Calculations on Li<sub>2</sub>RbPSe<sub>3</sub>S [Cm, monoclinic] with PET-OMat-S (machine-learned potential) yield a B<sub>0</sub> of 24 GPa.

With HSE, we obtain for TaRh2Zn [I4/mmm] a B<sub>0</sub> of 240 GPa.

With GGA-PBEsol, we obtain for ZnPbBiSb [Cc] a B<sub>0</sub> of 38 GPa.

With GGA-PBEsol, we obtain for MgCdHg2S4 [Cm] a B<sub>0</sub> of 60 GPa.

Calculations on the yttrium zirconium carbide YZrC<sub>2</sub> [P4/mmm, tetragonal] with GGA-PBEsol yield a B<sub>0</sub> of 179 GPa.

With PET-MAD-S 1.6 (machine-learned potential), we obtain for the yttrium gallium nitride Y<sub>4</sub>Ga<sub>2</sub>N [I4/mmm, tetragonal] a B<sub>0</sub> of 75 GPa.

With PET-MAD-S 1.6 (machine-learned potential), we obtain for the potassium lithium fluoride K<sub>2</sub>LiF<sub>3</sub> [C2/c, monoclinic] a B<sub>0</sub> of 34 GPa.

With GGA-PBEsol, we obtain for the Co-Zn-Sn compound Co<sub>2</sub>ZnSn [Fm-3m, cubic] a B<sub>0</sub> of 176 GPa.

With PET-MAD-S 1.6 (machine-learned potential), we obtain for the sodium thallium bromide Na<sub>3</sub>Tl<sub>2</sub>Br<sub>5</sub> [C2/m, monoclinic] a B<sub>0</sub> of 19 GPa.

Calculations on the Cu-Rh-Al compound Cu<sub>2</sub>RhAl<sub>3</sub> [Cmmm, orthorhombic] with GGA-PBEsol yield a B<sub>0</sub> of 158 GPa.

Calculations on the La-Zr compound LaZr<sub>3</sub> [P4/mmm, tetragonal] with PET-OMat-S (machine-learned potential) yield a B<sub>0</sub> of 58 GPa.

Calculations on the gold silicide Au<sub>7</sub>Si [Fm-3m, cubic] with MACE-MPA-0 (machine-learned potential) yield a B<sub>0</sub> of 127 GPa.

With PET-OMat-S (machine-learned potential), we obtain for ordered Sn<sub>0.5</sub>Ge<sub>0.5</sub>S<sub>2</sub> [P-42c, tetragonal] a B<sub>0</sub> of 22 GPa.

Calculations on the Mn-Co-Ir-Sn compound MnCoIrSn [Pmmm, orthorhombic] with GGA-PBEsol yield a B<sub>0</sub> of 194 GPa.

Calculations on the Hf-Zr-Ru compound HfZr<sub>2</sub>Ru<sub>3</sub> [P4/mmm, tetragonal] with MACE-MPA-0 (machine-learned potential) yield a B<sub>0</sub> of 193 GPa.

Calculations on the Hf-Ti-In compound HfTi<sub>2</sub>In<sub>3</sub> [P-3m1, trigonal] with PET-OMat-S (machine-learned potential) yield a B<sub>0</sub> of 87 GPa.